Computed values

DFT (r2SCAN) gives chlorine at an interstitial site in hexagonal tantalum(III) nitride in P-6m2, no. 187 (lowest-energy site, Cl kicks out N and occupies its site, Cl coordinated by 6 Ta and 4 N, host N displaced off-lattice, Cl referenced to HCl with H<sub>2</sub> as by-product) (remark: not checked against measurements; the small cell strains the interstitial, raising its energy) a solution energy E<sub>sol</sub> excluding zero-point energy of 10.11 eV and a ZPE-corrected solution energy of 10.15 eV.
r²SCAN-D4//ωB97X-D3(BJ) gives GaF<sub>3</sub> + HBr → GaBrF<sub>2</sub> + HF (gas-phase protonolysis) a Δ<sub>r</sub>H(298 K) of -42.9 kJ/mol.
DFT (PBEsol) gives Zn and Zr co-doped wurtzite AlN (8.33% and 8.33% of cation sites, respectively) ((0001) epitaxial film, biaxial strain of 0%, alloy modelled by one Al<sub>40</sub>Zn<sub>4</sub>Zr<sub>4</sub>N<sub>48</sub> SQS, spatially uniform P reversal passing through hexagonal BN-like layers) (remark: not checked against measurements) a polarisation switching barrier of 321.6 meV per formula unit, an end-point energy difference of the switching path (final minus initial) at fixed dopant arrangement of 0.6 meV per formula unit and a P<sub>sp</sub> (half the switching charge along c) of 124.0 μC/cm².
r²SCAN+rVV10 gives the reaction Si-O + NH3 → Si-NH2 + H-O of one molecule with one Si-O bond in CaMgSi<sub>2</sub>O<sub>6</sub> in non-crystalline form (for cleavage of one 1.7 Å bond selected for a low transition-state energy, where the attacked Si has 5 O neighbors and the departing O has 2 Si neighbors, with an Si–O–Si angle of 126°) (remark: a learned potential made the glass; other bonds change too; rough, as the saddle's unstable mode wasn't resolved) a ΔZPE‡ relative to the separated gas molecule and glass host of 0.13 eV.
LAK on r²SCAN geometries predicts that an O atom (of a hydroxyl; neighbours In at 2.10 Å (which has 5 O), In at 2.20 Å (6 O); H at 1.008 Å; 1.01 Å from the defect) at interstitial H (charge +1; as a hydroxyl; nearest metals Zn at 2.5 Å, In at 2.6 Å, In at 2.7 Å, Zn at 2.9 Å and In at 3.1 Å) in amorphous In-Ga-Zn oxide (In:Ga:Zn = 2:1:2) (remark: such values missed their lab check; a learned potential made the glass) has a ¹⁷O quadrupole coupling C_Q (eQV_zz/h) of 6.35 MHz and a η<sub>Q</sub> of 0.42.
optB88-vdW//rev-vdW-DF2 predicts that the reaction Rh(C2H4)2(Cp)* + O* → Rh(cyclo[CCHCHCHCH])(C2H4)2* + OH* on Rh(211) precovered with 7.9 O per nm² (surface cell area 1.78 nm²) (remark: the same calculation in rev-vdW-DF2 missed its lab check on clean surfaces' barriers; the layer rearranges into a higher form than its reference, and a lower one may exist; an adsorbate's ring lies on the surface, and has nearly left its metal; an adsorbed state may be short-lived) has an E<sub>a</sub> relative to separately adsorbed reactants of 1.38 eV.
DD-PBE0 on HSE06 geometries predicts that a pair made of scandium replacing silicon and fluorine at an interstitial site in 4H-carborundum in P6<sub>3</sub>mc, no. 186 (4H polytype, charge +1, spin 1/2, on the quasi-cubic site of Si, about Cs symmetry, nucleus: Si with 4 C at 1.84 to 1.97 Å and 1 Sc at 2.60 Å, 1.88 Å from the atom with the most spin) has a Voronoi spin population of the atom of 0.008 electrons.
PBEsol on HSE06 geometries gives technetium replacing magnesium in cubic magnesium monoxide in Fm-3m, no. 225 (charge +3, spin 1, about D4h symmetry, nucleus: Tc with 6 O at 1.93 to 2.01 Å, part of the defect and with the most spin) a Voronoi spin population of the atom of 1.421 electrons.
DFT (PBEsol) predicts that Sc-doped rutile TiO<sub>2</sub> with 2 Sc replacing Ti and 1 O vacancy per 24 formula units (lowest-energy configuration found, relaxed to zero stress, space group P1, parent rutile axes with a ≤ b) (remark: not checked against measurements; the cell is polar, so this may be a frozen ferroelectric's response; undoped rutile TiO2 comes out much too soft; includes local shifts around the defects) has a point-charge polarization with formal ionic charges of 2.0 μC/cm².
transition-state theory on RPBE with r²SCAN+rVV10's prefactor gives an individual Ti adatom at the Mg(0001) B-step with triangular microfacets (remark: the same calculation in r2SCAN+rVV10 missed its lab check on barriers; the adatom is metastable, as it's lower once it enters or rearranges the surface) a ledge-diffusion hop rate per path along the step bottom at 25 °C of 6.2e+09 s⁻¹, a ledge-diffusion hop rate per path along the step bottom at 100 °C of 2e+10 s⁻¹ and a ledge-diffusion hop rate per path along the step bottom at 250 °C of 8e+10 s⁻¹.
r²SCAN+rVV10 gives polar orthorhombic (Pca21) HfO<sub>2</sub> with Mg on 6.25% of the cation sites and compensating vacancies on 3.12% of the O sites ((001)-oriented film at -2% epitaxial strain, biaxial, one Hf<sub>30</sub>Mg<sub>2</sub>O<sub>62</sub> special quasirandom structure, uniform switching in which polar layers become spacers and vice versa) (remark: not checked against measurements) a polarisation switching barrier of 68.1 meV per formula unit, an end-point energy difference of the switching path (final minus initial) at fixed dopant arrangement of 49.9 meV per formula unit and a P<sub>sp</sub> (half the switching charge along c) of 49.2 μC/cm².
hybrid DFT (HSE06) gives Lu on Hf's site next to Zr on Hf's site in monoclinic HfO2 in P21/c (charge 0, spin 1/2, about C1 symmetry, nucleus: O with 3 Hf at 2.04 to 2.20 Å, 2.69 Å from the atom with the most spin) a principal component of A(¹⁷O) with the smallest absolute value of -0.51 MHz, a ¹⁷O principal hyperfine coupling constant (middle by magnitude) of -1.01 MHz, an oxygen-17 hyperfine interaction tensor eigenvalue farthest from zero of -33.6 MHz and a core-polarization contribution to the ¹⁷O isotropic hyperfine coupling constant of 9.20 MHz.
r²SCAN+rVV10 gives a surface Si atom (bonded to 4 Ni and Si, and to N of the adsorbate; 0.1 Å above the adsorbate-free surface's top heavy atom; one of 2 alike) beside intact adsorbed ZrCp(NMe2)3 on bare Pnma-NiSi(010) (shortest cell edge along b) (surface coverage 0.44 nm⁻²) (remark: the thin slab distorts; the surface is metastable, as it has a lower form; partly dissociated, with a bond stretched by over 18%) a smallest bonded Si–Ni distance of 2.30 Å, a length of the longest silicon–nickel bond of 2.41 Å, a Si-Si bond distance of 2.49 Å and a bond length between surface Si and adsorbate N of 1.88 Å.
DFT (r2SCAN) gives a regular Si-Si bond with added 2 F near the interface of SiO2 on Si0.75Ge0.25(001) strained to Si (1.5 Å into the Si0.75Ge0.25 from interface 1) (remark: one site in one model; shallow levels aren't counted; includes a wider rearrangement of the stack; its depth differs with its charge) a stable charge state q for E<sub>F</sub> anywhere in the Si<sub>0.75</sub>Ge<sub>0.25</sub> band gap of 0.00 e.
rev-vdW-DF2 with HSE06 band edges predicts that boron replacing arsenic in cubic Ga<sub>7</sub>AlAs<sub>8</sub> in F-43m, no. 216 (ordered-alloy host, Wyckoff position 16e, coordinated by 4 Ga atoms (mean bond length 2.46 Å), elemental reservoirs) (remark: not checked against measurements) has a formation energy with the Fermi level at midgap of 1.91 eV and a defect charge state q (E<sub>F</sub> at midgap) of -2 e.
ωB97M-V with measured sublimation enthalpies and rev-vdW-DF2's formation energy of the solid gives the reaction 9 Cu(dmap)2(g) + 18 [Al(CH3)2Cl]2(g) → Cu9Al4(s) + 18 Al(dmap)Cl2(g) + 14 Al(CH3)3(g) + 30 CH3(g) (dmap: 1-dimethylamino-2-propoxide) (remark: this method missed its lab check) a reaction enthalpy ΔH at T = 298 K of 29.98 eV.
TASK on r²SCAN geometries predicts that GaP (F-43m) at a substitutional C doping level of 3.9×10²⁰ cm⁻³ (Ga-site dopant fraction x = 1.56%) (neutral dopants in a periodic supercell, undoped r2SCAN lattice parameters, without SOC) (remark: not checked against measurements) has a VBM energy of the doped crystal relative to the pristine VBM, after alignment at the host cores of -0.007 eV, a Bloch spectral weight of the VB edge of 98 %, a projection of the VBM state onto C of 0.2 %, a VB edge exchange splitting (minority spin minus majority spin) of 0.003 eV, a change in CBM energy due to doping, with the host atom cores as reference of -0.071 eV and a spectral weight P<sub>Km</sub>(k) of the conduction band edge state of 50 %.
r²SCAN ΔSCF predicts that a Zn atom (with a share of the trapped electrons; neighbours O at 1.94 and 1.99 Å; nearest metal Zn at 2.38 Å; 1.77 Å from the defect) at an O vacancy (charge 0; the missing O was bonded to 4 Zn; nearest metals Zn at 1.8 Å, Zn at 1.8 Å, Zn at 1.9 Å, Zn at 3.0 Å and Ga at 3.3 Å) in amorphous Ga-Zn mixed oxide with a molar Ga-to-Zn ratio of 1:1 (remark: not checked against measurements; a learned potential made the glass) has a ΔBE(Zn 2p) relative to the Zn mean in the defect-free film of 0.31 eV.
r²SCAN with semicore states predicts that a Zn atom (bonded to 3 O at 1.85 to 1.91 Å) in amorphous In-Zn mixed oxide with a molar In-to-Zn ratio of 1:3 (melt-quench model no. 6, without defects) (remark: such values missed their lab check; a learned potential made the glass) has a C_Q (e²qQ/h) of ⁶⁷Zn of 56.6 MHz.
DFT (r2SCAN) gives vacancy-assisted zirconium migration in cubic hafnium(III) nitride in Fm-3m, no. 225 (substitutional on the Hf site, paired with V_Hf) a QTAIM (Bader) net atomic charge of Zr at the saddle point of 1.87 e, a m_Zr at the TS of 0 μ_B, a V<sub>rel</sub> (saddle point) of 4.4 Å³ and a shortest Zr–N separation in the transition-state geometry of 2.02 Å.
B2GP-PLYP-D3(BJ)//ωB97X-D3(BJ) predicts that gaseous BMe2Ph (name: dimethyl(phenyl)borane) (remark: not checked against measurements; more diffuse functions might bind the anion more) has an AEA of -0.05 eV and an anion vertical detachment energy of 0.08 eV.
DFT (PBEsol) predicts that hexagonal trigermanium tetranitride in P6<sub>3</sub>/m, no. 176 (isostructural with β-Si<sub>3</sub>N<sub>4</sub>, shear plane (01-10), shear direction [0001], remaining stresses relaxed) (remark: not checked against measurements) has a γ<sub>eng</sub> at τ<sub>peak</sub> of 20.2 %.
ωB97M-V/SMD//B3LYP-D4 predicts that the aqueous cleavage of the Si-O bond of Si(CH=CH2)(CH3)2-OSiH3 (a cluster model of a silylated oxide or low-k film) by HF2⁻ (plus 3 explicit H2O, etchant conc. 1 M, proceeding associatively) (remark: this method missed its lab check) has a gas-phase electronic contribution to the activation free energy at 25 °C of -21.5 kJ/mol, an implicit-solvent correction to the activation free energy at 25 °C of 37.5 kJ/mol, a zero-point vibrational energy (ZPVE) contribution to the Gibbs energy of activation at 25 °C of 5.9 kJ/mol, a thermal enthalpy correction to ΔG‡ (excluding ZPE) at 25 °C of 0.4 kJ/mol and an entropy term (-TΔS) of the free energy barrier at 25 °C of 53.1 kJ/mol.
DFT (r2SCAN) predicts that an O atom (bonded to 1 In, 1 Ga and 1 Zn; 3.07 Å from the defect) at an O vacancy holding two H (charge 0; as two H on metals; the missing O was bonded to 1 Ga and 3 Zn; nearest metals Zn at 1.9 Å, Zn at 2.0 Å, Zn at 2.5 Å, Ga at 3.2 Å and Zn at 3.3 Å) in amorphous multicomponent oxide with In, Ga and Zn cations in a mole ratio of 2:1:3 (remark: such values missed their lab check; a learned potential made the glass) has a ¹⁷O quadrupole coupling C_Q (eQV_zz/h) of 5.71 MHz and a η<sub>Q</sub> of 0.27.
PBEsol (partly with r²SCAN force constants) + T-matrix and Boltzmann transport predicts that interstitial Al in diamond cubic Si in Fd-3m (charge +2, 1 unpaired electron, no free-carrier scattering) (remark: the same calculation in r2SCAN missed its lab check on dopants that give free carriers; leaves out scattering by the defect's spin or reorientation) has a κ<sub>lat</sub>(300 K) at a defect concentration of 1×10¹⁷ cm⁻³ of 131 W/mK, a phonon thermal conductivity at 300 K and a defect density of 1 × 10¹⁸ cm⁻³ of 130 W/mK, a 300 K lattice thermal conductivity at a defect density of 1E19 cm-3 of 123 W/mK, a k<sub>ph</sub> (300 K, defect conc. 1e20 cm⁻³) of 92.3 W/mK and a k<sub>L</sub> (300 K, defect conc. 1e21 cm⁻³) of 47.3 W/mK.
PBEsol on HSE06 geometries gives lithium replacing aluminum in wurtzite aluminium nitride in P6<sub>3</sub>mc, no. 186 (charge +1, spin 3/2, about C3v symmetry, nucleus: Li with 4 N at 2.01 to 2.10 Å, part of the defect, 2.09 Å from the atom with the most spin) a ⁷Li Fermi contact coupling A<sub>iso</sub> of -5.56 MHz, a lithium-7 axial hyperfine parameter (A∥ − a<sub>iso</sub>)/2 of -0.61 MHz, a C<sub>Q</sub>(⁷Li) of 0.06 MHz and a Voronoi spin population of the atom of 0.104 electrons.
CCSD(T)//ωB97X-D3(BJ) predicts that the gas-phase ion-pair formation e⁻ + SiPhF3 → SiF3⁻ + Ph⁺ + e⁻ (remark: not checked against measurements) has a thermochemical reaction threshold ΔE(0 K) of 10.59 eV.
DFT (r2SCAN) predicts that palladium replacing titanium in hexagonal titanium carbosilicide in P6<sub>3</sub>/mmc, no. 194 (energetically preferred site among the inequivalent ones) (remark: not checked against measurements) has a solution energy of Pd relative to bulk Pd and bulk Ti of 3.06 eV.
rev-vdW-DF2 predicts that the activated complex for fluorine diffusion into the aluminum-terminated (100) face of RuAl (weakest-bound F_ads of 7 per cell (9.8 atoms nm⁻²), between its minimum-energy sites on the surface and in the first 2.15 Å below, coadsorbates staying on the surface) (remark: the saddle leads to a state with another adatom moved) has a height of F relative to the top atomic plane of the clean surface of 0.07 Å, a shortest d(F–Al) of 1.70 Å, a minimum separation between this F and the remaining F adatoms of 2.49 Å and a net charge on fluorine (Bader partitioning) of -0.84 e.
ωB97M-V/SMD//B3LYP-D4 gives the first transition state in the aqueous cleavage of the Si-O bond of Si(CH3)F2-OSiH3 (a cluster model of a low-k organosilicate) by F⁻ (3 further explicit waters, etchant at 1 mol/L, associative path; at this point: Si-F forms) a WBI of the Si–O bond to the leaving group of 0.75, an IAO atomic charge at the Si centre of 1.92 e, an intrinsic atomic orbital (IAO) charge of the departing oxygen of -1.01 e and a Wiberg bond index of the forming Si–F bond of 0.15.
DFT (PBEsol) gives polar orthorhombic (Pca21) Hf0.5Zr0.5O2 with Y on 12.5% of the cation sites and compensating vacancies on 3.12% of the O sites ((001) film at -2% biaxial strain, one quasi-random Hf14Zr14Y4O62 cell, uniform polarization reversal with oxygen crossing the cation planes, through Pbcm) (remark: the same calculation in r2SCAN+rVV10 missed its lab check; real films switch at far lower fields) an intrinsic switching field from the maximum slope of the energy path, forward of 22.5 MV/cm and a backward intrinsic coercive field (maximum-slope estimate from the switching path) of 26.7 MV/cm.
PBE0-D3(BJ) on r²SCAN+rVV10 geometries predicts that the reaction Si-O + H2O → Si-OH + H-O of one molecule with one Si-O bond in amorphous TiSi2O6 (lowest found in a search over such bonds) (remark: the same calculation in r2SCAN+rVV10 missed its lab check on reaction energies; a learned potential made the glass; the search is unsure in glasses with a metal) has a reaction energy relative to the gas-phase molecule and the pristine glass (negative = exothermic) of -1.14 eV.